H transfer to the surface (SiH3N(CH3)2* → SiH2N(CH3)2* + H*) on the Si-terminated TaSi2(10-12) slab with a preadsorbed F layer of 15.7 atoms nm⁻², 1.53 nm² cell | optB88-vdW//rev-vdW-DF2 (remark: the same calculation in rev-vdW-DF2 missed its lab check on clean surfaces' barriers; the layer has a lower arrangement that the search missed; the barrier may be too high, as the path starts above the reactants' lowest state; the surface itself rearranges; counts from the reactant's rearranged layer; the top may be too high, as its layer is in a higher form than the reactant's; the search may have missed a lower arrangement of the layer; may include a further rebuilding of the surface; it binds differently on the clean surface) | coverage-induced shift of the transition-state energy from its clean-surface value, both relative to the gas phase: 1.37 eV
decomposition of CH3CH2CH2C* into CH3CH2CHC* and H* over the Mo/Si-terminated (110) facet of MoSi2 in its tetragonal phase | harmonic transition-state theory on rev-vdW-DF2 (remark: this method missed its lab check on barriers) | log₁₀ of the forward rate constant kf (s⁻¹) at 200 °C: 7.9 | log₁₀ of the forward rate constant kf (s⁻¹) at 300 °C: 8.9 | log₁₀ of the forward rate constant kf (s⁻¹) at 400 °C: 9.6 | common logarithm of the rate constant of the back reaction in s⁻¹ per site, at 300 °C and unit coverages: 10.4
β-Si3N4(0001) with 6.0 Si-H and 6.0 NH per nm², etch step (*N)2(*NH)SiH + HF(g) → (*N)2(*NH)SiF + H2(g) (HF replacing H), 1.50 nm² cell | transition-state theory on rev-vdW-DF2//r2SCAN+rVV10 (remark: r2SCAN+rVV10 missed its lab check on barriers) | log₁₀ of the barrier-crossing rate (s⁻¹ per free site) from the gas phase at 25 °C and 1 Torr: -15.3 | log₁₀ of the barrier-crossing rate (s⁻¹ per free site) from the gas phase at 250 °C and 1 Torr: -7.6 | log₁₀ of the barrier-crossing rate (s⁻¹ per free site) from the gas phase at 600 °C and 1 Torr: -3.4 | log10 of the forward rate constant (s⁻¹) at 25 °C, starting from the adsorbed reactant: -12.7 | log10 of the forward rate constant (s⁻¹) at 250 °C, starting from the adsorbed reactant: -1.9 | log10 of the forward rate constant (s⁻¹) at 600 °C, starting from the adsorbed reactant: 3.9
LaAlO3 with an amorphous structure, one Ne atom, at one cell's bottleneck, in a ring of 1 Al, 3 La and 4 O atoms, centred 1.43 Å from the nearest atom of the undisturbed glass, closest contact Ne to O 2.36 Å | r2SCAN+rVV10 (remark: not checked against measurements; a learned potential made the glass; bonds of the glass change; the top is approximate, as no saddle converged) | activation energy of permeability (peak of the lowest-barrier path across the glass, gas-phase reference): 2.11 eV | energy barrier for diffusion along the easiest path through the glass (highest point minus lowest-energy site): 1.95 eV | zero-point energy correction to the permeation barrier: 0.04 eV